Simulation summary

DFT (r2SCAN) run on a-In-Zn-O (cation ratio In:Zn = 2:1), O atom (bonded to 2 In and 2 Zn; 2.70 Å from the defect) at an O vacancy with one H 2.8 Å away (charge -1; as H on metal; the missing O was bonded to 3 In; the metals nearest to the vacant site are In at 1.4 Å, Zn at 2.0 Å, Zn at 2.4 Å, In at 2.5 Å and Zn at 3.2 Å) (remark: not checked against measurements; a learned potential made the glass; the structure isn't a minimum in HSE06; it may ionize in a larger cell; metals trap two of the electrons, and in HSE06 such forms are almost never as stable as charge +1; without the cell's charged background, about 0.2 eV higher per unit of positive charge; with the core hole its sign may differ) finished: O 1s XPS binding energy shift (initial-state approximation) referenced to the mean of all O sites in the defect-free film = 0.52 eV, initial-state oxygen 1s core-electron binding energy minus that of the same atom without the defect = -0.11 eV
LAK on r²SCAN geometries run on anatase TiO₂ (I41/amd) with a 6.25% Zr fraction on the Ti sublattice (1.8×10²¹ cm⁻³), periodic charge-neutral doping, pristine r2SCAN lattice constants, SOC not included (remark: not checked against measurements) finished: free-carrier-to-dopant ratio n_free/N_dop (carriers in host bands) = 0.00
r²SCAN+rVV10 with HSE06 band edges run on BiSbTe3 [P2/m], Nb on Sb's site, an ordered alloy, in the growth that favours it most, with chemical potentials relative to the elements of -1.37 eV for Nb and -0.12 eV for Sb (remark: an unsure finite-size correction; a lower state may be missing; the defect may not keep this charge in a larger cell; not checked against measurements) finished: ΔEf(q = -2) with the Fermi energy at the VBM = 3.13 eV
hybrid DFT (HSE06) run on zinc-blende GaAs [F-43m], Ga on As's site next to Ga on As's site, charge +1, spin 1/2, about Cs symmetry, nucleus: Ga with 3 As at 2.45 to 2.54 Å and 1 Ga at 2.56 Å, 5.14 Å from the atom with the most spin (remark: the ground state is unsure) finished: N↑ − N↓ in the atom's Voronoi cell = -0.010 electrons, Ns↑ − Ns↓ in the atom's PAW sphere = -0.002 electrons, site-projected net spin of p character (PAW sphere) = -0.006 electrons
DFT (r2SCAN) run on bixbyite indium(III) oxide, N substituting for O (NO), charge +3, C1 symmetry, atom: the defect's N, with 1 O and 1 In as neighbours finished: largest eigenvalue of the on-site force-constant matrix (all other atoms held fixed) = 50.8 eV/Å², self-force constant along the middle principal axis with the rest of the lattice frozen = 5.84 eV/Å², on-site IFC (softest axis, other atoms fixed) = 2.51 eV/Å²
rev-vdW-DF2 run on adsorbed CH₂CHCH on the Ni-terminated δ-phase Ni₂Si(100) slab (lattice parameters b < a < c) with a preadsorbed Si coverage of 15.3 nm⁻², simulation cell of 1.05 nm² in the surface plane (remark: this method missed its lab check on clean surfaces; the surface itself rearranges) finished: ΔE_form (ref. CH₄(g) and H₂(g)) = 2.34 eV, adsorption energy difference from the bare surface (positive if weaker) = -0.50 eV
rev-vdW-DF2 run on β-Si3N4(0001) with 6.0 NH2 and 6.0 NH per nm², band of the C-O stretch of CO bonded to Ru (the higher in wavenumber of 2 such; one mode per cell) at the reacting site after the step Ru(chd)(CO)3 → Ru(chd)(CO)2* + CO (chd = 1,3-cyclohexadiene), 1.5 nm² cell (remark: such values missed their lab check in r2SCAN+rVV10; the product may have lower forms) finished: vibrational frequency in the harmonic approximation = 1958 cm-1
PW6B95-D3(BJ)//ωB97X-D3(BJ) run on the product complex of the gas-phase ligand exchange PtF6 + SiH2Cl2 → PtHF5 + SiHCl2F, triplet (remark: not checked against measurements; strong spin-orbit coupling is left out) finished: ΔH(298 K) relative to separated reactants = -236.0 kJ/mol
r²SCAN+rVV10 run on a shorted capacitor of wurtzite Al0.67Sc0.33N (0001) between Pt(111) electrodes, 8 cation planes thick, ordered alloy with zigzag chains of the rarer cation, fcc Pt strained to fit the film, single domain, with 1/3 O added for each outermost cation at its top interface, polarized away from the top interface (remark: not checked against measurements; an interface reacted) finished: fraction of the bulk out-of-plane polarization retained at the center of the film = 104 %
DFT-PBEsol run on Th migration along the Σ9 (114)[1-10] symmetrical tilt grain boundary in fcc Ir (remark: the same calculation in r2SCAN missed its lab check) finished: energy difference between substitutional Th and the most stable state of Th there = 0.00 eV, energy difference between the substitutional Th–vacancy pair on Ir sites and the most stable state of Th there = 0.25 eV
PW6B95-D3(BJ)//ωB97X-D3(BJ) (ωB97X-V for some structures) run on product complex for the gas-phase ligand-exchange reaction WHBr₄ + AlH₃ → WH₂Br₃ + AlH₂Br, spin multiplicity 2 (remark: not checked against measurements; strong spin-orbit coupling is left out) finished: ΔH(298 K) relative to separated reactants = -219.6 kJ/mol
LAK with a full core hole on r²SCAN geometries run on a-In-Ga-O (cation ratio In:Ga = 1:1), O atom (neighbours Ga at 1.85 Å (which has 4 O), In at 2.10 Å (5 O), In at 2.18 Å (6 O); 3.98 Å from the defect) at an O vacancy (charge +2; the missing O was bonded to 3 Ga; nearest metals Ga at 2.0 Å, Ga at 2.2 Å, Ga at 2.3 Å, Ga at 3.2 Å and In at 3.5 Å) (remark: such values missed their lab check; a learned potential made the glass) finished: change in oxygen K-edge X-ray absorption onset energy from that of the same atom without the defect = 0.34 eV, O K-edge XANES centroid shift (same atom, with defect minus without) = -0.07 eV
r²SCAN+rVV10 run on F-terminated α-quartz SiO₂(0001) (9.7 F/nm²), etch step (*O)SiF3 + ClF3(g) → *OClF2 + SiF4(g) (ClF3 breaking the last Si-O back bond; once the site has reacted with 1 HF), periodic slab with a lateral area of 1.44 nm² finished: ZPE(adsorbed reactant state) − ZPE(separated reactants) = 0.02 eV, change in zero-point energy from isolated reactants to isolated products = 0.00 eV
PBEsol on HSE06 geometries run on θ-aluminum oxide [C2/m], H interstitial defect neighboring F substituting for O (Hᵢ–F_O), q = +1, S = 1/2, 3-fold coordinated O site with a mean Al–O distance of 1.83 Å, approximate C1 symmetry (remark: this charge is never the stable one) finished: sum of Al atomic spin populations = 0.10 electrons, sum of F atomic spin populations = 0.03 electrons, sum of H atomic spin populations = 0.47 electrons, sum of O atomic spin populations = 0.39 electrons
DD-PBE0 on HSE06 geometries run on zircon (ZrSiO₄), P substituting for Si neighboring N substituting for O (PSi–NO), charge +1, spin 1/2, about Cs symmetry, nucleus: Si with 4 O at 1.62 to 1.63 Å, 3.55 Å from the atom with the most spin, mean of 2 alike finished: N↑ − N↓ in the atom's Voronoi cell = 0.000 electrons
DFT (r2SCAN) run on a-Ga-Zn-O (cation ratio Ga:Zn = 1:2), Zn atom (neighbours O at 1.96, 1.97, 2.02 and 2.06 Å; nearest metal Zn at 2.86 Å; 3.05 Å from the defect) at interstitial H (charge +1; as a hydroxyl; nearest metals Zn at 2.3 Å, Zn at 2.4 Å, Ga at 2.6 Å, Zn at 2.7 Å and Zn at 3.1 Å) (remark: such values missed their lab check; a learned potential made the glass; includes a lasting rearrangement of the glass) finished: QCC C_Q for Zn-67 = -15.8 MHz, EFG tensor asymmetry = 0.64